Computed values

Task: estimate the r2SCAN result for orthorhombic Ca₄Al₃Ge (calcium aluminum germanide) (space group Pmm2, no. 25).
Answer: average QTAIM charge of Ca 1.34 e, average QTAIM charge of Al -1.03 e and average QTAIM charge of Ge -2.28 e

Q: What does r2SCAN+rVV10 give for rhombohedral Hg₂SnCl₂ (mercury tin chloride) (space group R3̄m, no. 166)?
A: The ab-plane effective electron mass is 0.42 m0 and the electron effective mass me* along the c direction is 0.29 m0.